Calculations on [Ni(C₃H₃O₄)(H₂O)₄]⁺(aq) = [Ni(C₃H₂O₄)(H₂O)₄](aq) + H⁺(aq) (ligand, in any protonation state: malonate) with r²SCAN-D4/SMD//B3LYP-D4 with no outer waters and a literature proton hydration energy (remark: the same calculation in ωB97M-V/SMD missed its lab check; the method's mean absolute error on like measurements is 4.0 log units) yield an acid dissociation exponent at 25 °C of 1.0.
With ωB97M-V/SMD//B3LYP-D4 with 12 explicit outer waters, we obtain for [Cr(HO₂)₂(H₂O)₄]⁺(aq) = [Cr(HO₂)₂(OH)(H₂O)₃](aq) + H⁺(aq) (ligand, in any protonation state: peroxide) (remark: this method missed its lab check; the method's mean absolute error on like measurements is 1.6 log units) an acid dissociation exponent at 25 °C of 4.7 and a standard reaction Gibbs energy at 25 °C of 26.6 kJ/mol.
Calculations on [Ga(C₂O₄)(H₂O)₄]⁺(aq) = [Ga(C₂O₄)(OH)(H₂O)₃](aq) + H⁺(aq) (ligand, in any protonation state: oxalate) with PBE0-D3(BJ)/SMD//B3LYP-D4 with 12 explicit outer waters (remark: the same calculation in ωB97M-V/SMD missed its lab check; the method's mean absolute error on like measurements is 2.2 log units) yield an acid dissociation exponent at 25 °C of 4.2.
Calculations on the solution equilibrium C₇H₆O₃ ⇄ C₇H₅O₃⁻ + H⁺ (solvent: water) (ligand, in any protonation state: salicylate) with DLPNO-CCSD(T)/CBS//B3LYP-D4 plus ωB97M-V/SMD solvation with no outer waters and a literature proton hydration energy (remark: the same calculation in ωB97M-V/SMD missed its lab check; the method's mean absolute error on like measurements is 3.2 log units) yield an acid dissociation exponent at 25 °C of 4.7.
With ωB97M-V/SMD//B3LYP-D4 with 12 explicit outer waters, we obtain for [Fe(OH)₂(H₂O)₄]⁺(aq) = [Fe(OH)₃(H₂O)₃](aq) + H⁺(aq) (remark: this method missed its lab check; the method's mean absolute error on like measurements is 1.6 log units) an acid dissociation exponent at 25 °C of 6.8 and a standard reaction Gibbs energy at 25 °C of 38.9 kJ/mol.
With r²SCAN-D4/SMD//B3LYP-D4 with 12 explicit outer waters, we obtain for the aqueous equilibrium [CeF3(H2O)3] ⇌ [CeF3(OH)(H2O)2]⁻ + H⁺ (remark: the same calculation in ωB97M-V/SMD missed its lab check; the method's mean absolute error on like measurements is 2.6 log units; Ce's f orbital was held fixed, which can move it by several kJ/mol) an acid dissociation exponent at 25 °C of 11.1.
With PBE0-D3(BJ)/SMD//B3LYP-D4 with no outer waters and a literature proton hydration energy, we obtain for the aqueous equilibrium [Ga(C4H5O6)(H2O)5]²⁺ ⇌ [Ga(C4H4O6)(H2O)4]⁺ + H2O + H⁺ (ligand, in any protonation state: L-tartrate) (remark: the same calculation in ωB97M-V/SMD missed its lab check; the method's mean absolute error on like measurements is 4.1 log units) an acid dissociation exponent at 25 °C of -4.1.
With r²SCAN-D4/SMD//B3LYP-D4 with 12 explicit outer waters, we obtain for the acid–base equilibrium [Al(NH₂OH)(H₂O)₅]³⁺ ⇌ H⁺ + [Al(NH₂OH)(OH)(H₂O)₄]²⁺ in aqueous medium (ligand, in any protonation state: hydroxylamine) (remark: the same calculation in ωB97M-V/SMD missed its lab check; the method's mean absolute error on like measurements is 2.6 log units) an acid dissociation exponent at 25 °C of 4.5.